Calculated properties

Compound  Space group  System  Theory  Remark  Result
ScInSi₂O₇  Imma  -3% biaxial (001) strain at constant perpendicular cell length  PBEsol  -  energy relative to the unstrained cell 35.94 meV/atom; mean in-plane stress, positive in tension -21.34 GPa
trigonal BaSi2  P-3m1  -2% uniaxial strain along [1-100]  CHGNet 0.3.0 (machine-learned potential)  -  energy relative to the unstrained cell 0.806 meV/atom; uniaxial stress, positive in tension -0.548 GPa
vacancy-ordered double perovskite cesium hexachloroplatinate  -  +0.8% strain applied along the [110] axis  WC  -  energy relative to the unstrained cell 0.122 meV/atom; uniaxial stress, positive in tension 0.160 GPa
orthorhombic potassium aluminate  -  ε_biax = -1.6% in the (001) plane  r2SCAN+rVV10  -  energy relative to the unstrained cell 2.453 meV/atom; mean in-plane stress, positive in tension -1.775 GPa
CsLaSn2O6  P4/mmm  -1.5% uniaxial strain along [001], other dimensions held  PBEsol  -  energy relative to the unstrained cell 3.306 meV/atom; uniaxial stress, positive in tension -4.794 GPa
Ag7Cu  P4/mmm  +2% biaxial strain in the (110) plane, other dimensions held  GFN1-xTB (tight binding)  -  energy relative to the unstrained cell 9.989 meV/atom; mean in-plane stress, positive in tension 4.033 GPa
Fr₂AsOF₅  I4mm  -0.8% strain applied along the [110] axis  r2SCAN+D4  -  energy relative to the unstrained cell 0.072 meV/atom; uniaxial stress, positive in tension -0.132 GPa
sodium oxide (Na₂O)  Fd3̄m  +2% biaxial (111) strain at constant perpendicular cell length  PET-OMAD-S+D3(BJ) (machine-learned potential)  -  energy relative to the unstrained cell 3.591 meV/atom; mean in-plane stress, positive in tension 0.679 GPa
CGe₁₃Si₂  P3m1  ε_biax = +1% in the (0001) plane  PET-MAD-S 1.6 (machine-learned potential)  -  energy relative to the unstrained cell 2.190 meV/atom; mean in-plane stress, positive in tension 1.625 GPa
KCO₂H  Cmcm  ε_biax = -2% in the (100) plane  optPBE-vdW  -  energy relative to the unstrained cell 1.640 meV/atom; mean in-plane stress, positive in tension -0.698 GPa
ordered Cd₀.₂₅Hg₀.₇₅S  R3m  +2.4% uniaxial deformation along [112̄0], cell otherwise fixed  PBEsol  -  energy relative to the unstrained cell 3.721 meV/atom; uniaxial stress, positive in tension 2.080 GPa
Fe₁₀CoPd  C2/m  -1% strain applied along the [010] axis  EAM (force field)  -  energy relative to the unstrained cell 0.422 meV/atom; uniaxial stress, positive in tension -1.123 GPa
C₈H₆S₂  P2₁/c  +1.5% uniaxial deformation along [001], cell otherwise fixed  r2SCAN+D3(BJ)  -  energy relative to the unstrained cell 0.105 meV/atom; uniaxial stress, positive in tension 0.171 GPa
Ge3Cl2Br4  P-3m1  +1.2% biaxial strain in the (0001) plane  r2SCAN+rVV10  -  energy relative to the unstrained cell 1.167 meV/atom; mean in-plane stress, positive in tension 0.608 GPa
magnesium orthogermanate (Mg₂GeO₄)  I4̄2d  ε_biax = -3% in the (001) plane  rigid-ion Morse (force field)  -  energy relative to the unstrained cell 2.098 meV/atom; mean in-plane stress, positive in tension -0.622 GPa
pyrite-type lead dioxide  -  +2% strain applied along the [111] axis  PBEsol  -  energy relative to the unstrained cell 2.770 meV/atom; uniaxial stress, positive in tension 3.603 GPa
87R-silicon carbide  R3m  ε_biax = +0.8% in the (0001) plane  r2SCAN+D4  -  energy relative to the unstrained cell 2.540 meV/atom; mean in-plane stress, positive in tension 4.880 GPa
Ba2CoB2O6  R-3m  +2.4% biaxial strain in the (0001) plane  SevenNet-0 (machine-learned potential)  -  energy relative to the unstrained cell 11.78 meV/atom; mean in-plane stress, positive in tension 5.944 GPa
Hf2Sn3S4Se6  P3m1  -0.75% biaxial strain in the (0001) plane  PET-OMat-S+D3(BJ) (machine-learned potential)  -  energy relative to the unstrained cell 1.220 meV/atom; mean in-plane stress, positive in tension -1.119 GPa
keatite (silica)  -  -3% strain applied along the [110] axis  non-SCC DFTB (tight binding)  -  energy relative to the unstrained cell 2.529 meV/atom; uniaxial stress, positive in tension -1.777 GPa
PtZr₃S₆Se₂  R3̄m  +1.6% uniaxial deformation along [0001], cell otherwise fixed  PBEsol  -  energy relative to the unstrained cell 1.229 meV/atom; uniaxial stress, positive in tension 1.182 GPa
C₂H₄S₂  Pna2₁  sheared by +1.5% between the [010] and [100] axes  r2SCAN+D3(BJ)  doubtful: the cell may not be fully relaxed  energy relative to the unstrained cell -0.001 meV/atom
Cd₇HgS₇Se  R3m  -1% strain applied along the [0001] axis  PET-OMAD-S (machine-learned potential)  -  energy relative to the unstrained cell 0.493 meV/atom; uniaxial stress, positive in tension -0.623 GPa
SrLaZn2Si2  P-3m1  +1.5% biaxial strain in the (0001) plane  SevenNet-l3i5 (machine-learned potential)  -  energy relative to the unstrained cell 3.693 meV/atom; mean in-plane stress, positive in tension 1.634 GPa